Simulation summary

formula, space group, case, measured, functional, remark, result
Ge3 Si11, "R3m, no. 160", "neutral point defect V_Si (site 9 of 11), 42-atom cell, Si-rich", -, LDA, -, E_form 2.8 eV
SnSi4C5, R3m, -, -, MS2, doubtful: it includes the strain energy of another functional's geometry, E_form 0.1 eV/atom
Hf1 S2 Se2 Sn1, "P2/m, no. 10", -, -, r2SCAN+D3(BJ), -, mean atomic volume 25 Å³/atom
C2 Sc1 Ta1(11-20), "R-3m, no. 166", 7.9 Å film, -, r2SCAN+SOC, -, E_vac − EF 3.9 eV
scandium aluminate (ScAlO3), "R3c, no. 161", "point defect In_Al, 1 in 8", -, PBEsol, -, unit-cell parameter a 5.109 Å; unit-cell parameter c 13.43 Å; avg. dopant–NN distance (6 neighbors) 2.122 Å; relative variation of the volume per atom 3.758 %
Co3 Ge4 Pd1(100), "C2/m, no. 12", 5.8 Å film, -, MACE-MPA-0 (machine-learned potential), -, specific surface energy 1.8 J/m^2
GaAl4P5, I-4, -, -, SevenNet-0 (machine-learned potential), -, G_VRH 30.35 GPa; Young's modulus E in the Hill approximation 81.09 GPa; C11 116.9 GPa; C12 61.99 GPa; C13 68.04 GPa; C33 110.7 GPa
K2 O6 Sb1 Ta1, "P4/mmm, no. 123", "point defect N_O (next to 1 Sb and 1 Ta), 16.7% N", -, r2SCAN, doubtful, max. atomic spin moment ms 0.553 μ_B
HgTe, F-43m, "(110) surface, 9.4 Å film", HgTe (F-43m): electron affinity 5.5 eV, SCAN, -, CBM depth below vacuum 4.5 eV
ordered Hf0.5Zr0.5O2, "Pc, no. 7", "neutral point defect H_i, 24-atom cell, from the pure elements", -, PBE, doubtful: it includes the strain energy of another functional's geometry, E_form 2.3 eV
hcp magnesium, -, "point defect Li_Mg, 1 in 36", -, PBEsol, -, avg. dopant–NN distance (12 neighbors) 3.152 Å; relative variation of the volume per atom -0.454 %
As2 Ga1 In2 P1, "Imm2, no. 44", -, -, PBE, -, unit-cell parameter a 4.184 Å; b-axis length 4.219 Å; unit-cell parameter c 18.07 Å
Ge1 Sb4 Sn1 Te8, "Cm, no. 8", -, -, PET-MAD-S 1.6+D3(BJ) (machine-learned potential), -, incompressibility 31 GPa
Hf2 O8 Ti1 Zr1, "C222, no. 21", -, -, PBEsol+U, -, mean atomic volume 13 Å³/atom
ordered InP0.75As0.25, "Cm, no. 8", -, -, HSE06@PBE, -, calculated Eg 1.0 eV
S2 Se1 Te1 Zn4, "Pm, no. 6", -, -, r2SCAN, -, mean atomic volume 23 Å³/atom
C1 N2 Nb2 Ta1, "P3m1, no. 156", -, -, r2SCAN, -, unit-cell parameter a 2.983 Å; unit-cell parameter c 8.601 Å
Ag1 Au4, "C2/m, no. 12", -, -, PBE, -, calculated Eg 0.0 eV
AuAg, P-6m2, "(11-20) surface, 8.7 Å film", -, PBE, -, E_vac − EF 4.6 eV
Al2 As3 Ga1(010), "Imm2, no. 44", 6.1 Å film, -, SCAN, -, calculated Eg 0.6 eV
C1 Hf1 Zr1(100), "Pmn21, no. 31", 6.6 Å film, -, r2SCAN, -, DOS within ~0.2 eV of EF 0.654 states/eV per atom
tetragonal potassium niobate, -, -, -, HSE06, -, calculated Eg 2.9 eV
cubic SrF2, Fm-3m, "(111) surface, 10.0 Å film", "SrF2 (Fm-3m): ionisation energy 10.96 eV (printed as work function, counted from valence band top)", HSEsol, -, E_vac − E_VBM 9.4 eV
ordered LaBr0.5Cl2.5, "Pm, no. 6", -, -, PBEsol, doubtful, mh* (harmonic average over directions) 1.081 m0